Simulation summary

* amorphous SiO2 surface with OH at an areal density of 4.1 nm⁻², N atom (in C4H12NSi; bonded to 2 C and Si; accepting an H bond from O) of the adsorbed product of the step O-H* + SiMe2(NMe2)2 → O-SiMe2(NMe2)* + HNMe2, adsorbed at a surface density of 0.69 × 10¹⁴ per cm²: PBEsol ΔSCF on r2SCAN+rVV10 geometries (remark: its lab check passed, but had no case like this; one small patch, and a learned potential made the glass; the surface is metastable, as it has a lower form; the product may have lower forms) core-level N 1s binding energy (from the vacuum level of the adsorbate-free surface, calibrated to one measured line) 404.75 eV
* β-Si3N4(0001) (6.0 NH2/nm², 6.0 NH/nm²), surface N atom (bonded to 2 H and Si, and to Hf of the adsorbate; 0.1 Å above the adsorbate-free surface's top heavy atom) beside the adsorbed product of the step N-Hf(NH2)(NEtMe)2* + NH3 → N-Hf(NH2)2(NEtMe)* + HNEtMe (earlier: Hf(NEtMe)4 binds at N-H and loses NEtMe as HNEtMe, then NH3 replaces the grafted group's NEtMe with NH2, releasing HNEtMe), adsorbed at a surface density of 0.67 × 10¹⁴ per cm²: HSE06 ΔSCF on r2SCAN+rVV10 geometries (remark: its lab check passed, but had no case like this; the product may have lower forms) core-level N 1s binding energy (from the vacuum level of the adsorbate-free surface, calibrated to one measured line) 402.68 eV, core-level N 1s binding-energy shift (relative to the substrate's own line) 2.24 eV